β-Si3N4(0001) with 6.0 NH2 and 6.0 NH per nm², etch step (*N)2(*NH)TiF + HF(g) → (*N)2TiF2···*NH2 (HF adding across the Ti-N back bond (to *NH); Ti in place of the reacting Si atom), 1.50 nm² cell by transition-state theory on rev-vdW-DF2//r2SCAN+rVV10 (remark: r2SCAN+rVV10 missed its lab check on barriers) => log10 of the rate of crossing the barrier in s⁻¹ (from the gas at 1 Torr, per free site, 250 °C) 2.2, log10 of the rate of crossing the barrier in s⁻¹ (from the gas at 1 Torr, per free site, 600 °C) 2.5, log10 of the rate constant of crossing the barrier in s⁻¹ (from the adsorbed state, 25 °C) 0.5, log10 of the rate constant of crossing the barrier in s⁻¹ (from the adsorbed state, 250 °C) 5.7, log10 of the rate constant of crossing the barrier in s⁻¹ (from the adsorbed state, 600 °C) 8.6
pristine copper (111) substrate, O atom (bonded to C and Sn) of intact adsorbed Sn(OMe)4, coverage 1.14 per nm² by PBEsol ΔSCF on r2SCAN+rVV10 geometries (remark: its lab check passed, but had no case like this; partly dissociated, with a bond stretched by over 18%; a charge-transfer final state, so the main line may lie higher) => core-level O 1s binding energy (from the Fermi level, calibrated to one measured line) 530.85 eV
amorphous InGaZnO_x (In/Ga/Zn molar ratio 1/3/2), Zn atom (neighbours O at 1.91, 2.01, 2.07 and 2.08 Å; nearest metal Ga at 3.08 Å; 2.51 Å from the defect) at interstitial H (charge +1; as a hydroxyl; nearest metals Zn at 2.5 Å, Zn at 2.5 Å, In at 2.6 Å, In at 2.7 Å and In at 2.8 Å) by HSE06 ΔSCF on r2SCAN geometries (remark: not checked against measurements; a learned potential made the glass; without the cell's charged background, about 0.2 eV higher per unit of positive charge) => core-level Zn 2p binding-energy shift (relative to its element's mean in the defect-free film) 0.47 eV
titanium (space group P6₃/mmc), vacancy-mediated migration of Cd, on Ti's site, paired with a vacancy of Ti by PBEsol on r2SCAN geometries (remark: the same calculation in r2SCAN missed its lab check on differences between solutes; a structure wasn't relaxed in its final electronic state) => activation energy of diffusion with equilibrium vacancies 2.65 eV, activation energy of diffusion at a fixed vacancy concentration 0.44 eV
clean silicon (100) surface with p(2×2) dimer buckling, band of the antisymmetric deformation of CH3 bonded to N (4 modes per cell) at the reacting site after the step SiMe3(NMe2) → SiMe3* + NMe2*, 1.2 nm² cell by DFT-PBEsol (remark: not checked against measurements; the product may have lower forms) => infrared intensity (per cell, field normal to the surface) 4.3 km/mol
amorphous InGaZnO_x (In/Ga/Zn molar ratio 1/2/1), O atom (bonded to 2 Ga and 1 Zn; 3.15 Å from the defect) at an O vacancy (charge 0; the missing O was bonded to 1 In, 1 Ga and 1 Zn; nearest metals Ga at 1.7 Å, Zn at 1.7 Å, In at 2.9 Å, Ga at 3.1 Å and Ga at 3.2 Å) by DFT-r2SCAN (remark: not checked against measurements; a learned potential made the glass; includes a lasting rearrangement of the glass; with the core hole its sign may differ) => initial-state O 1s binding-energy shift (relative to its element's mean in the defect-free film) 0.18 eV, initial-state O 1s binding-energy shift (relative to the same atom without the defect) 0.04 eV
Zr₂Al₂O₇ (amorphous), one triplet O2 molecule, at one cell's bottleneck, in a ring of 3 Al, 3 Zr and 6 O atoms, centred 0.66 Å from the nearest atom of the undisturbed glass, closest contact O to Zr 2.18 Å by rev-vdW-DF2 on r2SCAN+rVV10 geometries (remark: not checked against measurements; a learned potential made the glass; bonds of the glass change; the search can miss sites where the gas takes an electron or reacts; for the intact gas, which may also react with the glass) => barrier to permeation (highest point of the easiest path through the glass, relative to the free gas) 3.13 eV, barrier to diffusion (highest point of the easiest path through the glass, relative to the lowest site) 2.25 eV
gaseous GaMe2(SiMe3), name: dimethyl(trimethylsilyl)gallium by binary-encounter-Bethe (BEB) theory on G0W0 levels//ωB97X-D3(BJ) (remark: not checked against measurements) => total electron-impact ionization cross section at 70 eV 23.7 Å², total electron-impact ionization cross section at 100 eV 22.7 Å², total electron-impact ionization cross section at 200 eV 17.7 Å², total electron-impact ionization cross section at 500 eV 10.4 Å², total electron-impact ionization cross section at 1000 eV 6.35 Å²